{"formula": "VCoGe", "sg": "P63/mmc", "xc": "PBEsol", "formation energy from the elements [eV per atom]": -0.4}